HfCa2O4 (Pbam, #55), point defect N_O, Wyckoff site 4g, x = 0.23, y = 0.04, z = 0 / r2SCAN with HSE06 band edges / transition level above valence band (0/-1) 2.01 eV / transition level below conduction band (0/-1) 3.46 eV
Ti2In0.5Ga0.5N (P63/mmc, #194), random alloy / r2SCAN / formation energy -1.26 eV/atom
Mg2Al4Si5O18 (Cccm), O vacancy, site 16m at 0.08 0.06 0.15 / HSE06 / transition level above valence band (+2/0) 3.06 eV / transition level below conduction band (+2/0) 3.66 eV
Al7YN8 (Cm, #8), self-trapped electron / r2SCAN (remark: no self-trapped carrier was found) / trapping energy 0.00 eV
Fe0.233Ta0.767B (Cmcm), random alloy / r2SCAN / mean sizes of spin moments in atomic spheres (Fe) 2.57 μB
MnSb2Te4 (manganese antimony telluride) (C2/m, #12), (001) surface plane, outermost layer Te, subsurface Sb, from the bulk band edges / HSE06 / ionization energy 4.71 eV
chalcopyrite zinc germanium diarsenide (I-42d, #122), point defect Vac_As^{0}, As-rich limit / r2SCAN / unrelaxed formation energy 2.93 eV
Bi3ScSe6 (P21/m), (100) surface, ending in BiSe over Se / r2SCAN+rVV10 / outer atoms move out from slab middle (Se) 0.24 Å / outer atoms move out from slab middle (Bi) 0.01 Å
Y2Te5O13 (P-1) / HSE06 / calculated layer band gap 4.37 eV
hcp Re (P63/mmc), (10-10) surface, ending in Re over Re / r2SCAN / surface energy 3.11 J/m2
ordered inverse spinel dimagnesium titanate, (110) surface plane, outermost layer a half layer of Mg, subsurface MgTiO3 / r2SCAN / surface energy 1.24 J/m2
HgAg2SiS4 (Pmn21, #31), point defect Vac_Si / HSE06 (remark: further charges may be stable) / transition level above valence band (+2/0) 0.90 eV / transition level below conduction band (+2/0) 0.76 eV / transition level above valence band (0/-2) 1.16 eV / transition level below conduction band (0/-2) 0.50 eV / transition level above valence band (-2/-3) 1.56 eV / transition level below conduction band (-2/-3) 0.10 eV
stannite ZnCu2SiTe4, point defect Cu_Zn / DD-RSH-CAM / transition level above valence band (0/-1) 0.04 eV / transition level below conduction band (0/-1) 1.34 eV
2H-MoS2 (P63/mmc), Si on Mo's site, in the growth that favours it most / r2SCAN+rVV10 with HSE06 band edges / formation energy with Fermi level at valence band top (charge +1) 3.86 eV / formation energy with Fermi level at valence band top (charge 0) 3.56 eV / formation energy with Fermi level at valence band top (charge -1) 4.00 eV / formation energy with Fermi level at valence band top (charge -2) 4.81 eV
α-Zn2BaAs2, point defect As_Zn, 4c lattice site at (0.05, 0.25, 0.62) in reduced coordinates / r2SCAN with HSE06 band edges / transition level above valence band (+1/0) 0.27 eV / transition level below conduction band (+1/0) 0.51 eV / transition level above valence band (0/-1) 0.38 eV / transition level below conduction band (0/-1) 0.40 eV
wurtzite beryllium monoxide (P63mc, #186), diffusion of interstitial palladium, neutral / HSE06 / migration barrier (within the (0 0 1) plane) 0.56 eV
Rh2CaSi2 (I4/mmm, #139), (001) surface plane, outermost layer Ca, subsurface Si / r2SCAN / work function 2.64 eV
In2TiO5 (indium titanate) (Pnma, #62), point defect Mg_In, 4c lattice site at (0.17, 0.25, 0.74) in reduced coordinates / r2SCAN with HSE06 band edges (remark: further charges may be stable) / unpaired electrons (charge +2) 1 / unpaired electrons (charge -1) 0.00
double perovskite NbInSr2O6 (P21/c, #14), (001) surface plane, outermost layer O, subsurface 2 Sr, from the bulk band edges / HSE06 / ionization energy 5.21 eV
monoclinic AlGaO3, self-trapped hole / r2SCAN / trapping energy 0.63 eV / level above valence band 1.93 eV / distortion energy 1.30 eV
NiMg6O8 (Fm-3m, #225), (100) surface plane, outermost layer O, subsurface Mg4O2, from the bulk band edges / HSE06 / ionization energy 6.58 eV
InSiSe3 (P-31m, #162), point defect Vac_Se / DD-RSH-CAM / transition level above valence band (+2/+1) 0.61 eV / transition level below conduction band (+2/+1) 1.30 eV / transition level above valence band (+1/0) 0.91 eV / transition level below conduction band (+1/0) 1.00 eV
BaAgScTe2Se (Cmcm), Se vacancy / r2SCAN+rVV10 with HSE06 band edges (remark: further charges may be stable; By its imaginary polar vibration the perfect crystal would distort at 0 K, and these numbers are for the undistorted form) / emission width at 300 K (electron capture at charge +1) 0.33 eV
RhZnF5 (C2/c, #15), point defect Ni_Rh / r2SCAN with HSE06 band edges (remark: further charges may be stable) / unpaired electrons (charge -1) 2